## transfer of CH3 from adsorbed Si(CH3)3(OC(CH3)(CHC(CH3)(O))) to the Ir(111) surface to leave adsorbed Si(CH3)2(OC(CH3)(CHC(CH3)(O)))
harmonic transition-state theory on RPBE//rev-vdW-DF2 results
log10 of the backward rate constant in s⁻¹ (300 °C, per site at unit coverages): -8.8
log10 of the reaction probability per collision from the gas (300 °C): -27.2

## IGZO (ZnInGaO4) in R3m, no. 160, Zr substituting for In, ordered structure, +1 charge state, defect concentration 1×10²⁰ cm⁻³, electron-phonon scattering neglected
PBEsol (partly with r2SCAN force constants) + T-matrix and Boltzmann transport results
remark: the same calculation in r2SCAN missed its lab check on dopants that give free carriers; the defect's scattering is probably a little low; the change in the bonds probably reaches beyond the atoms calculated; the real, disordered material conducts heat much less well
mean phonon-defect scattering rate (0.5 THz): 0.0031 ns⁻¹
mean phonon-defect scattering rate (1 THz): 0.050 ns⁻¹
mean phonon-defect scattering rate (1.5 THz): 0.30 ns⁻¹
mean phonon-defect scattering rate (2 THz): 1.6 ns⁻¹
mean phonon-defect scattering rate (3 THz): 14 ns⁻¹
mean phonon-defect scattering rate (4 THz): 29 ns⁻¹

## bare monoclinic HfO2(001), surface O atom (bonded to W of the adsorbate; 2.8 Å above the adsorbate-free surface's top heavy atom) beside reacted WF6 (split into F5OW (with O from the slab, on Hf) and F (on Hf)), coverage 0.95 per nm²
r2SCAN on r2SCAN+rVV10 geometries results
remark: the surface is metastable, as it has a lower form; other products may be lower; less sure, as electrons probably drifted into a level that the hole pulls down
Bader charge of O (with the core hole, counting its charge): -0.45 e

## w-Al0.75Sc0.25N:La with La at 8.33% of cation sites, (0001) film, in-plane biaxial strain +2%, a single quasi-random Al32Sc12La4N48 configuration
PBEsol results
remark: the same calculation in r2SCAN+rVV10 missed its lab check
optical permittivity perpendicular to c: 5.81
optical permittivity along c: 6.03

## substitutional O at the Ti site 1.3 Å below the Al-terminated γ-TiAl(110) surface, 4-atom cell indexing, off-site relaxation of O
rev-vdW-DF2 results
height of O above the clean surface's top atoms: 0.01 Å
displacement of O from the lattice site: 1.91 Å
distance from O to the nearest Al: 1.84 Å
distance from O to the nearest Ti: 1.98 Å
Bader charge of O: -1.58 e
largest displacement of a host atom: 0.32 Å

## monoclinic P21/c Hf0.5Zr0.5O2 with 6.25% Ge substitution on the cation sublattice and 3.12% uncompensated vacancies on the O sublattice, zero external stress, random alloy modelled by one Hf15Zr15Ge2O62 SQS
HSE06 results
remark: not checked against measurements
calculated band gap (counting any defect levels): 3.32 eV

## gas-phase reaction SiH3(OSiMe3) → SiH2 + SiMe3(OH)
r2SCAN-D4//PBE0-D3(BJ) results
remark: not checked against measurements; the saddle lies below the separated products
activation enthalpy at 298 K (one step): 318.2 kJ/mol

## ZrO2:Si (Pca2₁, Si on 6.25% of cation sites), coherently strained (001) film, -3% biaxial, disorder represented by one Zr30Si2O64 quasirandom cell, single ferroelectric domain, 1-axis long, 3-axis parallel to the fluorite-referenced polarization
LDA results
remark: not checked against measurements
piezoelectric constant e31: -0.33 C/m²
piezoelectric constant e32: -1.87 C/m²
piezoelectric constant e15: 0.11 C/m²
piezoelectric constant e24: 0.93 C/m²

## gas-phase reaction ScCl3(SMe2) → ScCl3 + Me2S
r2SCAN-D4//PBE0-D3(BJ) results
remark: not checked against measurements
bond dissociation enthalpy at 298 K: 130.6 kJ/mol

## (2×1)-reconstructed Si(100) surface with each dimer capped by one NH2 and one H and all NH2 on the same side of the row, band of the symmetric N-H stretch of NH2 bonded to Hf and Si (one mode per cell) at the reacting site after the step N-H* + HfCl4 → N-HfCl3* + HCl, supercell cross-section 1.2 nm²
rev-vdW-DF2 results
remark: the product may have lower forms
mean length of the stretching bonds: 1.030 Å

## disilicon dinitride oxide (Si2N2O) in Cmc2_1, no. 36, C substituting for N, charge 0, spin 1/2, about C1 symmetry, nucleus: Si with 1 O at 1.62 Å, 2 N at 1.72 to 1.73 Å and 1 C at 1.81 Å, 1.81 Å from the atom with the most spin
HSE06 results
remark: the isotropic part lacks core polarization
principal ²⁹Si hyperfine value (smallest in size): 31.7 MHz
principal ²⁹Si hyperfine value (middle in size): 34.7 MHz
principal ²⁹Si hyperfine value (largest in size): 36.2 MHz

## the aqueous cleavage of the Si-C bond of Si(OSiH3)2(OH)-CH3 (a cluster model of a low-k organosilicate) by acid hydrolysis with H3O⁺, 3 further explicit waters, etchant at 1 mol/L, dissociative path
r2SCAN-D4/SMD//B3LYP-D4 results
remark: this method missed its lab check; probably too high, as the hydronium must stay beside the bond
Gibbs energy of the reactant complex relative to the separated reactants (25 °C): 32.7 kJ/mol
Gibbs energy of the first transition state relative to the separated reactants (Si-C breaks and 3 H transfers, 25 °C): 177.8 kJ/mol
Gibbs energy of the first intermediate relative to the separated reactants (with the bond broken and nothing in its place, 25 °C): 169.5 kJ/mol
Gibbs energy of the second intermediate relative to the separated reactants (with the bond whole, 25 °C): 177.2 kJ/mol
Gibbs energy of the product complex relative to the separated reactants (25 °C): -51.2 kJ/mol